Simulation summary

SrMg2InSn (I4mm) was studied in DFT (r2SCAN), where its wavelength of the reflectance dip equals 450 nm and its dip reflectivity R_dip equals 45 %.
Within DFT (r2SCAN), Rh2CuZn3 (P4/mmm) is found to have a density of states at the Fermi level of 0.26 per eV per atom.
Within r2SCAN shifted to the HSE06 gap, Li₃BiZn₂O₆ (C2/m, No. 12) is found to have a RI (long-wavelength limit) of 1.98, an optical dielectric constant of 3.93, a n at 589 nm of 2.04, an optical birefringence (λ → ∞) of 0.062, a birefringence (λ = 589 nm) of 0.066 and a V_d of 24.
Within DFT (r2SCAN), Cs₃PtO₄ (I4/mmm, No. 139) is found to have an average on-site plus induced spin moment μ_s per Pt of 3 μB.
Within DFT (r2SCAN), ZrSnO₄ (I4₁/a, No. 88) is found to have a V/N of 11.5 Å³/atom.
Within r2SCAN + SOC, AcGeSbO₆ (P-31c, No. 163) is found to have a bandgap (r2SCAN, SOC included) of 4.11 eV.
Within DFT (r2SCAN), ScTiGe (P4/nmm, No. 129) is found to have a logarithmic derivative of the magnetic moment with respect to volume of 1.12 and a B of 103 GPa.
Within DFT (r2SCAN), Pd3Au4In (Immm) is found to have an In 5p orbital occupancy per atom of 2.0 and a barycentre of the filled part of the In 5p band referenced to the Fermi energy of -4.10 eV.
Within r2SCAN+rVV10, NaTl₅I₆ (C2/m, No. 12) is found to have a mean Bader atomic volume of sodium of 10.7 Å^3, a mean Bader atomic volume of thallium of 33.6 Å^3 and a mean Bader atomic volume of iodine of 51.1 Å^3.
Within DFT (r2SCAN), EuNi₅ (P6/mmm, No. 191) is found to have a site-projected magnetic moment of Eu of 6.60 μB.
Tl2MnZr2Se6 (C2/m) was studied in r2SCAN+rVV10, where its ΔE to next VB (same spin) equals 0.05 eV.
C₁₀H₉BrRu (P2₁/m, No. 11) was studied in r2SCAN + SOC, where its bandgap (r2SCAN, SOC included) equals 3.85 eV.